{"formula": "spinel ZnGa2O4", "sg": "Fd-3m", "case": "+1.5% biaxial strain in the (001) plane", "xc": "PET-OMAD-S (machine-learned potential)", "strain-induced change in total energy [meV per atom]": 3.232, "mean in-plane stress σ_∥ (positive = tensile) [GPa]": 3.203}
{"formula": "TiRuRhAl", "sg": "F-43m", "case": "+2.4% biaxial strain in the (110) plane", "xc": "PET-MAD-S 1.6 (machine-learned potential)", "strain-induced change in total energy [meV per atom]": 17.06, "mean in-plane stress σ_∥ (positive = tensile) [GPa]": 7.843}
{"formula": "Ca2LaInS4", "sg": "P2/m", "case": "+2.4% biaxial strain in the (001) plane", "xc": "PET-OMat-S (machine-learned potential)", "strain-induced change in total energy [meV per atom]": 6.819, "mean in-plane stress σ_∥ (positive = tensile) [GPa]": 1.730}
{"formula": "Ni₃Pd₂Co₂", "sg": "Cm, No. 8", "case": "[010]–[100] shear strain: +1.5%", "xc": "EAM (force field)", "strain-induced change in total energy [meV per atom]": 0.735, "τ [GPa]": 1.280}
{"formula": "Ni₇V", "sg": "Fm3̄m, No. 225", "case": "(001) biaxial strain, ε = +2%", "xc": "MEAM (force field)", "strain-induced change in total energy [meV per atom]": 7.425, "mean in-plane stress σ_∥ (positive = tensile) [GPa]": 5.338}
{"formula": "In₈PdCe₂", "sg": "P4/mmm, No. 123", "case": "uniaxial strain ∥ [100]: +3%, transverse dimensions constant", "xc": "PET-OMat-S (machine-learned potential)", "strain-induced change in total energy [meV per atom]": 6.596, "uniaxial stress (+ tensile, − compressive) [GPa]": 2.694}
{"formula": "CsPbInCl6", "sg": "P312", "case": "+1.5% biaxial strain in the (0001) plane, other dimensions held", "xc": "r2SCAN", "strain-induced change in total energy [meV per atom]": 1.573, "mean in-plane stress σ_∥ (positive = tensile) [GPa]": 0.602}
{"formula": "C11b PdTi₂", "case": "[100]–[001] shear strain: +1.5%", "xc": "EAM (force field)", "strain-induced change in total energy [meV per atom]": 0.958, "τ [GPa]": 1.190}
{"formula": "Bi₃Se₄", "sg": "R3̄m, No. 166", "case": "ε_biax = -3% in the (0001) plane, all other strains zero", "xc": "GFN1-xTB (tight binding)", "remark": "doubtful: it relaxed to a cell whose proportions differ from the given one's by over 8%", "strain-induced change in total energy [meV per atom]": 25.78, "mean in-plane stress σ_∥ (positive = tensile) [GPa]": -5.886}
{"formula": "ramsdellite TiO2", "sg": "Pnma", "case": "+1% biaxial strain in the (100) plane", "xc": "PBEsol", "strain-induced change in total energy [meV per atom]": 1.538, "mean in-plane stress σ_∥ (positive = tensile) [GPa]": 2.249}
{"formula": "C₄H₁₀N₂O₂", "sg": "Pnma, No. 62", "case": "ε_biax = +1.6% in the (100) plane, all other strains zero", "xc": "SevenNet-l3i5+D3(BJ) (machine-learned potential)", "strain-induced change in total energy [meV per atom]": 0.778, "mean in-plane stress σ_∥ (positive = tensile) [GPa]": 0.769}
{"formula": "Cu₅AgNi", "sg": "R3m, No. 160", "case": "(0001) biaxial strain, ε = +2%", "xc": "EAM (force field)", "strain-induced change in total energy [meV per atom]": 5.242, "mean in-plane stress σ_∥ (positive = tensile) [GPa]": 3.097}
{"formula": "La2Pt2SiGe3", "sg": "Amm2", "case": "+3% uniaxial strain along [001], other dimensions held", "xc": "PBEsol", "remark": "doubtful", "strain-induced change in total energy [meV per atom]": 9.634}
{"formula": "NbWRuNi5", "sg": "Pmm2", "case": "-2% biaxial strain in the (001) plane", "xc": "PET-OMat-S (machine-learned potential)", "strain-induced change in total energy [meV per atom]": 9.064, "mean in-plane stress σ_∥ (positive = tensile) [GPa]": -5.977}
{"formula": "Ga2TeS", "sg": "P-3m1", "case": "-1.6% uniaxial strain along [1-100]", "xc": "BEEF-vdW", "strain-induced change in total energy [meV per atom]": 1.459, "uniaxial stress (+ tensile, − compressive) [GPa]": -1.065}
{"formula": "Cu₂Pd₆B", "sg": "Fm3̄m, No. 225", "case": "ε_biax = +3% in the (001) plane, all other strains zero", "xc": "r2SCAN", "remark": "doubtful", "strain-induced change in total energy [meV per atom]": 24.59}